Calculated properties

| Compound | Space group | Functional | Mean nearest-neighbour (NN) distance of rubidium for a coordination number of 15 [angstrom] | Mean nearest-neighbour (NN) distance of potassium for a coordination number of 15 [angstrom] |
|---|---|---|---|---|
| monoclinic Bi₂K₃Li₂Rb | Pm, #6 | HSE06 | 4.078 | 4.076 |